Calculated properties

crystal	case	theory	remark	initial-state Au 4f binding-energy shift with respect to the Au_Si defect with charge -1 [eV]
Si-I	(Au_Si–In_Si) defect complex, charge -2, atom: Au with 3 Si at 2.35 Å and 1 In at 2.71 Å, part of the defect	r²SCAN ΔSCF	such values missed their lab check, which had only other elements; the reference defect: the ground state's spin is unsure; one k-point can split like atoms by about 0.3 eV; the frozen core may make Au's shifts too large	-0.78